Calculated properties

LDA predicts that RbNaCdO$_2$ (No. 12) has an atomic volume of 16.9 A^3/atom. r²SCAN gives Co$_6$Zn$_3$SnPb$_2$ (No. 71) an atomic volume of 13.8 A^3/atom.